Computed values

- Al(CH3CH(CH2)CH3)Br adsorbed on Al-terminated Al3Ta(110): rev-vdW-DF2 shortest Al-Ta distance (adsorbate Al, surface Ta) 2.69 Å, minimum Al-Al bond length between adsorbate and surface 2.84 Å, shortest Br-Al distance (adsorbate Br, surface Al) 2.60 Å, internal Al-Br bond length of the adsorbate 2.52 Å, internal Al-C bond length of the adsorbate 1.99 Å, maximum C-C bond length within the adsorbate 1.54 Å